Simulation summary

According to DFT (r2SCAN), tetragonal Nb7Cu (space group No. 123) has a calculated bandgap energy of 0.0 eV.

At the hybrid DFT (HSE06) level, monoclinic lutetium vanadate (space group No. 13) shows a calculated bandgap energy of 3.3 eV. Experiment gives LuVO4 (I41/amd) a band gap of 3.8 eV (single crystal).

According to vdW-DF-cx, ZrScInAl (space group I4/mmm) has an E_form of -0.4 eV per atom.

At the DFT (PBEsol) level, VFe2 (space group I4/mmm) (remark: doubtful) shows a net magnetization of 1.1 Bohr magnetons per atom.